{"formula": "Hf2TiGeO8", "sg": "P2", "xc": "DFT-PBEsol", "remark": "doubtful", "hole mass (harmonic mean over directions) [m_e]": 2.325}
{"formula": "Mo2SeS3", "case": "two-dimensional crystal, +1.2% uniaxial strain along a shortest lattice vector", "xc": "DFT-PBE", "remark": "doubtful", "hole mass (harmonic mean over directions) [m_e]": 3.087}